Calculated properties

Within detailed balance with unit sticking on rev-vdW-DF2, Al(CH3CH(CH2)CH3)2(dmap) adsorbed on Al-terminated Ni2Al3(10-11) (dmap: 1-dimethylamino-2-propoxide) (remark: this method missed its lab check on binding energies) is found to have a log10 of the desorption rate constant in s⁻¹ (200 °C) of -1.2, a log10 of the desorption rate constant in s⁻¹ (300 °C) of 2.4 and a log10 of the desorption rate constant in s⁻¹ (400 °C) of 4.9.
HCN on the Al-terminated (100) surface of NiAl was studied in detailed balance with unit sticking on rev-vdW-DF2 (remark: this method missed its lab check on binding energies), where its log10 of the desorption rate constant in s⁻¹ (200 °C) equals -8.5, its log10 of the desorption rate constant in s⁻¹ (300 °C) equals -4.0 and its log10 of the desorption rate constant in s⁻¹ (400 °C) equals -0.9.
Within detailed balance with unit sticking on r²SCAN+rVV10//rev-vdW-DF2, adsorbed CH₃CH₂CH₃ on the Al/Cu-terminated (001) facet of the η2 phase of CuAl (lattice parameters a > c > b) (remark: the same calculation in rev-vdW-DF2 missed its lab check on binding energies) is found to have a log10 of the desorption rate constant in s⁻¹ (200 °C) of 11.9, a log10 of the desorption rate constant in s⁻¹ (300 °C) of 12.3 and a log10 of the desorption rate constant in s⁻¹ (400 °C) of 12.6.